Computed values

Compound; Space group; System; Functional; Remark; Result; observed
gaseous Zr(OtBu)3; -; name: tris(tert-butoxo)zirconium; ωB97M-V without VV10//ωB97X-D3(BJ); not checked against measurements; mean static electronic polarisability 32.3 Å³; -
monoclinic hafnia; P21/c, No. 14; pair made of N at the O position and Ba at the Hf position, charge +2, at a 3-fold site of O, C1 symmetry, local vibrational mode: the highest of 2, mainly a stretch of O-N; HSE06 at r2SCAN's lattice; its lab check passed, but had no case like this; harmonic wavenumber 1197 cm-1; -
defect-free O site near the all-amorphous interface of SiO2 on InGaZnO4, atomistic model 2; -; 0.5 Å into the amorphous InGaZnO4 from interface 1, total charge +1, reaction: O-H → H on another O, sought towards the channel's middle; HISS; "one path at one site in one model; an end point may not be fully relaxed; may include a change elsewhere in the stack; the path dips below its start; not checked against measurements"; "activation energy of the forward reaction 0.61 eV; energy change of the reaction (products minus reactants) 0.07 eV"; -
α-cristobalite SiO2(101) with 4.9 single silanols per nm²; -; "reaction Ge-O-H* + HfCl4 → Ge-O-HfCl3* + HCl (next cycle's ligand exchange; following O-H* + GeCl4 → O-GeCl3* + HCl and then O-GeCl3* + H2O → O-GeCl2(OH)* + HCl and then O-GeCl2(OH)* + H2O → O-GeCl(OH)2* + HCl and then O-GeCl(OH)2* + H2O → O-Ge(OH)3* + HCl; the grafted Ge is bonded to one O of the surface), 1.63 nm² cell"; HSE06-D3(BJ)//r2SCAN+rVV10; not checked against measurements; "adsorption energy before reaction (negative if bound) -1.50 eV; energy change on going from the separated reactants to the separated products -0.35 eV; energy change from the separated reactants to the separated products, at the energetically preferred site found -0.61 eV; product-complex energy relative to the separated reactants (products adsorbed, not yet desorbed) -0.80 eV; energy of desorption of the gaseous product 0.45 eV"; -
P42/nmc-phase ZrO2 whose cation sites are 6.25% Al and whose O sites are 1.56% vacant, the vacancies compensating the dopant; -; epitaxial constraint: polar phase (111), biaxial strain +1%, orientation of lowest energy for this phase, 1 SQS, Zr30Al2O63; HSE06 on r2SCAN+rVV10 geometries; the same calculation in r2SCAN+rVV10 missed its lab check; ΔE relative to the polar Pca2_1 film 9.3 meV per formula unit; -
B substituting for one Al atom at a depth of 4.0 Å in Al-terminated Al3Ta(110); -; -; BEEF-vdW on rescaled rev-vdW-DF2 geometries; the same calculation in rev-vdW-DF2 missed its lab check on pure metals; E_form(B_Al) with respect to BH3(g) − 3/2 H2(g) and solid Al 0.55 eV; -
non-crystalline InGaZnO4 formed by cooling at 270 kelvin per picosecond; -; "O atom (bonded to 3 In and 1 Zn; 2.88 Å from the defect) at an O vacancy (charge +2; the missing O was bonded to 1 In, 1 Ga and 1 Zn; nearest metals In at 2.6 Å, Zn at 2.7 Å, Zn at 2.8 Å, Ga at 2.9 Å and In at 3.1 Å)"; HSE06 on r2SCAN geometries; "such values missed their lab check; a learned potential made the glass; includes a lasting rearrangement of the glass"; ¹⁷O QCC (C_Q) 1.95 MHz; -
gas-phase dissociative electron attachment e⁻ + BCl2(SMe) → BCl2⁻ + SMe; -; -; CCSD(T)//ωB97X-D3(BJ); not checked against measurements; thermochemical threshold at 0 K 3.00 eV; -
gas-phase dissociation NbMe2 → NbMe + CH3; -; -; CCSD(T)//ωB97X-D3(BJ); not checked against measurements; dissociation energy at 0 K 2.83 eV; -
CoAl; Pm-3m; O trapped at a vacancy of Co, O next to 1 Co and 4 Al, including the vacancy's formation, O taken from H2O with release of H2, removed Co referred to the pure element; PBEsol on rescaled r2SCAN geometries; "not checked against measurements; run without spin, though r2SCAN would give the crystal moments"; "solution energy without ZPE correction 1.72 eV; zero-point-corrected dissolution energy (zero-point term from r²SCAN) 1.50 eV"; -
a-Al2O3 (7.2 OH/nm²); -; "reaction O-H* + WCl5 → O-WCl4* + HCl at a full inhibitor layer of acetic acid (bound by AcOH + OH* → C2H3O2* + H2O; 5.4 per nm²), A = 1.11 nm² per cell"; r2SCAN+rVV10; "not checked against measurements; a surface atom is drawn up, over an unknown barrier; one patch of a glass that a learned potential made; other bonds change too; the reference layer relaxed to a lower form; the slab has a lower form"; ΔEr for non-interacting reactants going to non-interacting products 0.85 eV; -
gas-phase reaction Ta(NEtMe)5 → TaH(NEtMe)4 + MeN=CHMe; -; -; ωB97M-V//PBE0-D3(BJ); not checked against measurements; "reaction enthalpy at 298 K 135.7 kJ mol⁻¹; reaction free energy at 298 K and 1 bar 73 kJ mol⁻¹; reaction free energy at 500 K and 1 bar 30 kJ mol⁻¹; reaction free energy at 700 K and 1 bar -12 kJ mol⁻¹"; -
Cu; Fm-3m; cleavage through a sheet of As on Cu sites in the (111) plane, 4.52 As per nm² or 1 per 4 primitive cells of the plane, neutral cell, cut between atomic planes 2.06 Å apart; r²SCAN; this method missed its lab check; "change in relaxed ideal work of fracture per As atom (energy at the new surface minus that in the bulk, negative if embrittling) -1.27 eV; relative shift of the relaxed separation work from the pure-crystal value -29.3 %"; -
Si (silicon); -; substitutional Rh; r2SCAN with HSE06 band edges; "not converged with the cell's size; less sure for a partly filled d or f shell; a charge may not be stable"; "transition level ε(−1/0) measured from the VBM 1.09 eV; transition level ε(−1/0) measured down from the CBM 0.05 eV"; Si (Fd-3m): defect level below the conduction band 0.33 eV (for Rh, acceptor, substitutional, hydrogenated sample), defect level below the conduction band 0.31 eV (for Rh, acceptor, substitutional)
aqueous cleavage of the Si-N bond of Si(NHSiH3)2F-NHSiH3 (a cluster model of silicon nitride) by NH2OH (by its O); -; 3 extra explicit H2O, [etchant] = 1 M, associative pathway; r2SCAN-D4/SMD//B3LYP-D4; this method missed its lab check; "ΔGRC relative to isolated reactants (T = 25 °C) 25.4 kJ mol⁻¹; Gibbs free energy of the first transition state (Si-O bond formation) relative to the separated reactants at 25 °C 39.9 kJ mol⁻¹; Gibbs free energy of the first intermediate (adduct) relative to the separated reactants at 25 °C 16.6 kJ mol⁻¹; G_rel of the 2nd TS (H transfer, 25 °C, reference: reactants at infinite separation) 52.9 kJ mol⁻¹; G(INT2, adduct) − G(separated reactants) at 25 °C 26.1 kJ mol⁻¹; G(INT3, adduct) − G(separated reactants) at 25 °C 19.0 kJ mol⁻¹"; -
AbA BaB AbA BaB AbA-stacked 5-layer WS2; -; site order: bottom to top, uppercase = anion; LDA; "not checked against measurements; the LDA lacks long-range dispersion"; binding energy per pair of adjacent layers 12.67 meV/Å²; -